First-principles data

With rev-vdW-DF2, we obtain for AlB5N6 (space group Amm2) a d_max from N to its first coordination shell of 1.539 Å.